Calculated properties

Q: What does PBEsol ΔSCF on HSE06 geometries give for a Si atom (bonded to 3 O at 1.62 to 1.67 Å and 1 Si at 2.49 Å; 1.3 Å from the defect's centre; 4.6 Å into the amorphous SiO2 from the interface at the C face (000-1) of 4H-SiC) at an O vacancy (charge 0; 4.3 Å into the amorphous SiO2 from the interface at the C face (000-1) of 4H-SiC) in a stack of SiO₂/4H-SiC stack with (0001) and (000-1) interfaces (remark: atoms' shifts narrowly missed their lab check; one small model of the interface; the frozen core made Si's shifts 12% too large in test molecules; includes this model's interface dipole)?
A: The core-level Si 2p binding-energy shift (relative to the mean line inside the 4H-SiC without the defect) is 2.07 eV, the initial-state part of the Si 2p shift (relative to the mean line inside the 4H-SiC without the defect) is 1.06 eV and the final-state (screening) part of the Si 2p shift (relative to the mean line inside the 4H-SiC without the defect) is 1.01 eV.